{"compound": "Hf1 Mn1 S3 Tl1", "space_group": "No. 63", "method": "r2SCAN meta-GGA", "density of electronic states at εF [per eV per atom]": 0.26}
{"compound": "Au6 Cu5 Sb1", "space_group": "No. 10", "method": "r2SCAN meta-GGA", "density of electronic states at εF [per eV per atom]": 0.28}
{"compound": "Am1 Ce1 In6", "space_group": "No. 123", "method": "r2SCAN meta-GGA", "density of electronic states at εF [per eV per atom]": 0.51}
{"compound": "Pt2 Sn4 Sr3", "space_group": "No. 12", "method": "r2SCAN meta-GGA", "density of electronic states at εF [per eV per atom]": 0.44}
{"compound": "Pd8Pt2Te", "space_group": "C2/m", "method": "r2SCAN meta-GGA", "density of electronic states at εF [per eV per atom]": 1.05}
{"compound": "Se3 Sr1 Y2", "space_group": "No. 71", "method": "r²SCAN+rVV10", "density of electronic states at εF [per eV per atom]": 0.38}
{"compound": "Al1 Cu1 Pd1", "space_group": "No. 63", "method": "r2SCAN meta-GGA", "density of electronic states at εF [per eV per atom]": 0.22}
{"compound": "Ca2LaAg", "space_group": "P4mm", "method": "r2SCAN meta-GGA", "density of electronic states at εF [per eV per atom]": 0.83}